At the r2SCAN level, a (0001)-oriented hexagonal La5RuPb3 surface [P6_3/mcm, no. 193] (La3Pb3-terminated, with La2Ru beneath and, on the other side, La2Ru-terminated, with La3Pb3 beneath) shows an average surface formation energy of 0.80 J/m2 and a directionally averaged mean tensile surface stress f of 0.1 N/m.
According to HSE06, Al on Zn's site next to Cl on Se's site in zinc-blende ZnSe [F-43m] has a binding energy (energy released on pairing) for Fermi level at the valence band maximum of -0.51 eV and a binding energy (energy released on pairing) for Fermi level in the middle of the gap of -0.51 eV.
According to r2SCAN, a (010)-oriented orthorhombic Ca2ZrS4 surface [Pbam, no. 55] (S-terminated, with Ca beneath) has an unoccupied surface-state position below the conduction band edge of 0.22 eV and an isotropic part of the surface stress tensor (positive for tension) of -0.3 N/m.
According to r2SCAN, the (10-10) surface of Tb5Si3B [P63/mcm] (ending in Si over Tb) has an E_surf of 1.3 J/m2.